Calculated properties

Task: estimate the RPBE//rev-vdW-DF2 result for H2 adsorbed on Ru(0001) precovered with 2.9 tmm per nm² (1.02 nm² cell, tmm: trimethylenemethane) (remark: a rough estimate, and no saddle).
Answer: energy required to push the molecule through the adsorbed layer, relative to the gas 0.38 eV

Q: What does rev-vdW-DF2 give for Al(CH3)3 adsorbed on the CO-precovered (8.5 nm⁻²), Al/Ni-terminated NiAl(110) surface (0.94 nm² of surface per periodic cell) (remark: a rough estimate, and no saddle)?
A: The energy required to push the molecule through the adsorbed layer, relative to the gas is 1.17 eV.